Relaxed structures from a DFT study of these cases:
- H2 adsorbed on methylated amorphous SiO2 (a model of SiOCH), with 2.8 Si-CH3 and 1.4 OH per nm², carrying the product of O-H* + Ru(dmpd)2 → O-Ru(dmpd)* + Hdmpd
- the reaction Ru(dmpd)* + H2 → RuH* + Hdmpd on methylated amorphous SiO2 (a model of SiOCH), with 2.8 Si-CH3 and 1.4 OH per nm², carrying the product of O-H* + Ru(dmpd)2 → O-Ru(dmpd)* + Hdmpd
- the reaction Ru(dmpd)* + H2 → RuH(dmpd)* + H* (with that H on an atom that held the fragment) on methylated amorphous SiO2 (a model of SiOCH), with 2.8 Si-CH3 and 1.4 OH per nm², carrying the product of O-H* + Ru(dmpd)2 → O-Ru(dmpd)* + Hdmpd

They can include metastable forms and reference structures, such as a clean host or a free molecule. Learned potentials proposed many of the starting structures, and made any amorphous part.

A slab (C11H30O56RuSi29), relaxed in r2SCAN+rVV10 with the first 34 atoms held:
127
Lattice="12.0481 0 0 -0.1842 12.0409 0 0 0 30" pbc="T T F"
H 6.495 8.504 6
H 1.397 2.37 6.221
H 5.891 4.253 6.189
H 11.44 11.547 6.235
O 0.269 11.591 6.618
O 0.771 2.226 6.933
O 8.161 3.645 7.092
H 10.633 4.226 7.212
Si 6.606 3.958 7.436
Si 6.571 8.685 7.449
Si 0.771 0.764 7.654
O 7.192 10.182 7.744
H 2.94 4.14 7.884
Si 9.444 3.98 8.027
O 5.941 2.668 8.148
O 7.549 7.546 8.092
O 5.076 8.57 8.086
O 2.237 0.405 8.21
O 6.488 5.182 8.481
O 9.145 0.083 8.704
O 11.695 0.874 8.784
O 9.067 5.368 8.81
O 3.884 10.753 8.875
O 9.703 2.679 8.951
Si 7.654 6.183 8.968
Si 7.948 10.878 9.001
Si 3.326 0.06 9.346
Si 10.2 1.178 9.301
Si 4.285 9.267 9.312
O 8.806 9.659 9.647
O 2.968 8.441 9.835
O 6.863 11.426 10.101
O 5.329 9.28 10.562
O 2.308 11.819 10.685
Si 3.017 4.296 9.33
O 3.008 5.891 9.466
O 4.471 1.165 9.663
Si 5.368 2.514 9.671
O 4.387 3.748 9.989
O 1.808 3.591 10.154
O 7.303 6.463 10.515
Si 2.849 7.022 10.577
O 6.532 2.628 10.815
O 10.32 1.083 10.902
Si 9.198 9.485 11.217
O 1.406 6.79 11.285
O 11.723 3.252 11.528
O 10.668 10.038 11.504
O 4.136 7.028 11.579
Si 1.291 3.309 11.663
O 9.02 7.967 11.717
Si 7.087 11.469 11.716
Si 10.462 2.326 11.931
O 9.037 3.156 11.869
Si 7.676 7.09 11.948
Si 4.972 8.396 11.916
Si 7.578 2.411 12.042
Si 1.998 0.288 12.129
O 7.932 0.847 12.06
O 8.159 10.343 12.099
O 1.966 1.927 12.229
O 0.311 11.833 12.332
O 6.41 7.959 12.517
O 1.67 4.571 12.646
Si 1.147 6.124 12.746
O 5.855 11.281 12.746
Si 11.421 10.62 12.812
O 3.984 9.236 12.875
O 8.002 5.957 13.027
O 2.737 11.597 13.244
O 11.682 6.134 13.341
O 0.265 9.362 13.304
O 10.762 1.828 13.417
O 7.074 2.756 13.547
H 9.21 3.875 13.747
O 1.919 7.167 13.742
O 10.414 11.264 13.913
Si 3.355 10.268 13.956
Si 1.126 8.479 14.353
Si 5.959 11.26 14.412
Si 10.357 0.73 14.555
O 9.164 4.276 14.626
Si 8.491 5.765 14.569
H 2.801 3.38 14.71
H 7.069 9.13 14.681
H 8.272 10.414 14.739
O 8.779 1.002 14.83
O 6.218 0.74 14.943
Si 7.396 1.858 14.915
Si 11.287 6.481 14.921
O 2.267 9.488 14.885
O 4.523 10.723 14.949
O 9.697 6.803 14.958
C 7.267 10.139 15.046
H 2.725 0.931 15.124
H 6.216 5.453 15.41
O 0.057 7.837 15.388
H 4.359 3.237 15.492
C 3.302 3.443 15.68
H 11.376 4.153 15.681
C 7.081 6.043 15.713
H 6.796 7.097 15.681
O 11.22 0.95 15.86
H 0.859 5.006 15.992
C 11.819 5.094 16.015
H 3.206 4.464 16.053
H 7.223 10.126 16.138
C 2.562 1.069 16.189
C 7.28 2.763 16.51
C 2.749 2.42 16.634
H 6.405 3.409 16.567
Ru 0.709 1.806 16.712
H 8.17 3.352 16.716
H 7.33 5.797 16.746
H 2.89 0.215 16.774
H 11.522 5.268 17.051
H 7.175 2.002 17.287
C 2.223 2.847 17.88
H 2.259 3.917 18.07
H 1.676 12.026 18.33
C 1.06 0.713 18.411
C 1.32 2.102 18.694
H 0.162 0.309 18.877
H 0.431 3.907 19.49
C 0.517 2.845 19.724
H 11.563 2.421 19.807
H 0.989 2.751 20.707

A slab (C4H20O56RuSi29, net moment 2 μB), relaxed in r2SCAN+rVV10 with the first 34 atoms held:
110
Lattice="12.0481 0 0 -0.1842 12.0409 0 0 0 30" pbc="T T F"
H 6.495 8.504 6
H 1.397 2.37 6.221
H 5.891 4.253 6.189
H 11.44 11.547 6.236
O 0.269 11.59 6.618
O 0.771 2.226 6.933
O 8.161 3.645 7.092
H 10.634 4.226 7.212
Si 6.606 3.958 7.436
Si 6.571 8.685 7.449
Si 0.771 0.764 7.654
O 7.192 10.182 7.744
H 2.94 4.14 7.884
Si 9.444 3.98 8.027
O 5.941 2.668 8.148
O 7.549 7.546 8.092
O 5.076 8.57 8.086
O 2.237 0.405 8.21
O 6.488 5.182 8.481
O 9.145 0.083 8.704
O 11.695 0.874 8.784
O 9.067 5.368 8.81
O 3.884 10.753 8.875
O 9.703 2.679 8.951
Si 7.654 6.183 8.968
Si 7.948 10.878 9
Si 3.326 0.06 9.346
Si 10.2 1.178 9.301
Si 4.285 9.267 9.312
O 8.806 9.659 9.647
O 2.968 8.441 9.835
O 6.863 11.426 10.101
O 5.329 9.28 10.562
O 2.308 11.819 10.685
Si 3.014 4.296 9.331
O 3.007 5.891 9.464
O 4.472 1.165 9.662
Si 5.366 2.516 9.668
O 4.384 3.747 9.99
O 1.806 3.59 10.155
O 7.309 6.461 10.516
Si 2.849 7.021 10.577
O 6.539 2.633 10.802
O 10.324 1.087 10.904
Si 9.199 9.487 11.217
O 1.407 6.788 11.285
O 11.73 3.253 11.545
O 10.669 10.04 11.507
O 4.138 7.027 11.576
Si 1.301 3.308 11.67
O 9.022 7.97 11.717
Si 7.086 11.471 11.715
Si 10.467 2.329 11.932
O 9.041 3.155 11.874
Si 4.975 8.393 11.915
Si 7.576 2.417 12.031
Si 7.682 7.089 11.95
Si 2.004 0.286 12.134
O 7.929 0.851 12.054
O 8.163 10.349 12.099
O 1.969 1.923 12.228
O 0.314 11.828 12.332
O 6.414 7.957 12.516
O 1.687 4.57 12.646
Si 1.155 6.118 12.748
O 5.855 11.281 12.745
Si 11.425 10.617 12.814
O 3.993 9.234 12.877
O 8.015 5.961 13.032
O 2.753 11.597 13.239
O 0.259 9.361 13.318
O 10.758 1.82 13.424
O 11.695 6.12 13.352
O 7.052 2.77 13.526
H 9.212 3.88 13.741
O 1.926 7.169 13.735
O 10.403 11.26 13.914
Si 3.358 10.266 13.956
Si 1.131 8.472 14.356
Si 5.95 11.267 14.411
Si 10.295 0.719 14.523
O 9.161 4.267 14.626
Si 8.503 5.764 14.574
H 7.043 9.14 14.716
H 8.264 10.405 14.722
O 8.73 1.004 14.796
O 6.182 0.753 14.928
Si 7.352 1.876 14.897
Si 11.306 6.463 14.936
O 2.276 9.479 14.882
O 9.717 6.789 14.969
O 4.521 10.722 14.955
C 7.261 10.155 15.054
H 1.089 11.885 15.161
H 6.223 5.476 15.415
O 0.071 7.827 15.396
H 11.432 4.135 15.713
C 7.096 6.056 15.717
H 6.824 7.113 15.684
O 11.065 0.975 15.921
H 0.89 5.028 16.033
C 11.846 5.09 16.038
Ru 0.891 1.003 16.127
H 7.235 10.166 16.146
C 7.23 2.779 16.489
H 6.326 3.386 16.539
H 8.094 3.405 16.689
H 7.342 5.809 16.751
H 11.531 5.272 17.068
H 7.16 2.019 17.27

A slab (C4H20O56RuSi29, net moment 2 μB), relaxed in r2SCAN+rVV10 with the first 34 atoms held:
110
Lattice="12.0481 0 0 -0.1842 12.0409 0 0 0 30" pbc="T T F"
H 6.495 8.504 6
H 1.397 2.37 6.221
H 5.891 4.253 6.189
H 11.44 11.547 6.236
O 0.269 11.59 6.618
O 0.771 2.226 6.933
O 8.161 3.645 7.092
H 10.634 4.226 7.212
Si 6.606 3.958 7.436
Si 6.571 8.685 7.449
Si 0.771 0.764 7.654
O 7.192 10.182 7.744
H 2.94 4.14 7.884
Si 9.444 3.98 8.027
O 5.941 2.668 8.148
O 7.549 7.546 8.092
O 5.076 8.57 8.086
O 2.237 0.405 8.21
O 6.488 5.182 8.481
O 9.145 0.083 8.704
O 11.695 0.874 8.784
O 9.067 5.368 8.81
O 3.884 10.753 8.875
O 9.703 2.679 8.951
Si 7.654 6.183 8.968
Si 7.948 10.878 9
Si 3.326 0.06 9.346
Si 10.2 1.178 9.301
Si 4.285 9.267 9.312
O 8.806 9.659 9.647
O 2.968 8.441 9.835
O 6.863 11.426 10.101
O 5.329 9.28 10.562
O 2.308 11.819 10.685
Si 3.02 4.301 9.335
O 3.026 5.896 9.481
O 4.478 1.161 9.665
Si 5.378 2.51 9.681
O 4.386 3.738 9.993
O 1.797 3.624 10.162
O 7.296 6.473 10.513
Si 2.855 7.028 10.59
O 6.536 2.616 10.844
O 10.33 1.076 10.9
Si 9.205 9.465 11.201
O 1.423 6.803 11.316
O 10.693 10.011 11.396
O 11.725 3.257 11.565
O 4.133 7.048 11.602
Si 1.293 3.337 11.677
O 9.017 7.957 11.722
Si 7.101 11.447 11.717
O 9.058 3.128 11.892
Si 4.959 8.42 11.93
Si 10.483 2.298 11.951
Si 7.66 7.094 11.954
Si 2.005 0.324 12.114
O 7.942 0.821 12.069
Si 7.596 2.387 12.067
O 8.196 10.341 12.095
O 1.971 1.949 12.209
O 0.321 11.831 12.267
O 6.402 7.983 12.521
O 1.687 4.587 12.664
Si 11.477 10.567 12.685
Si 1.174 6.136 12.78
O 5.881 11.225 12.759
O 3.94 9.259 12.883
O 7.966 5.958 13.034
O 0.364 9.298 13.081
O 2.752 11.673 13.25
O 10.802 1.735 13.411
O 11.71 6.158 13.371
O 7.153 2.699 13.597
H 9.231 3.893 13.72
O 1.948 7.191 13.782
O 10.474 11.117 13.85
Si 3.359 10.341 13.946
Si 1.111 8.51 14.281
Si 6.003 11.192 14.428
Si 10.454 0.603 14.53
O 9.235 4.307 14.594
Si 8.499 5.766 14.565
H 7.052 9.02 14.701
H 8.281 10.28 14.73
O 8.907 0.93 14.889
Si 11.27 6.544 14.931
O 9.677 6.848 14.924
O 2.16 9.636 14.864
O 6.342 0.656 14.965
Si 7.506 1.784 14.952
O 4.534 10.718 14.953
C 7.273 10.028 15.053
O -0.004 7.967 15.313
H 6.26 5.362 15.459
Ru 0.58 11.217 15.58
C 7.109 5.984 15.743
H 6.783 7.026 15.73
O 11.482 0.619 15.753
H 11.452 4.277 15.862
H 0.873 5.227 16.143
C 11.83 5.265 16.122
H 7.245 10.029 16.146
C 7.387 2.699 16.534
H 6.464 3.275 16.597
H 1.669 11.767 16.559
H 8.236 3.355 16.704
H 7.395 5.74 16.766
H 11.494 5.509 17.132
H 7.363 1.949 17.329
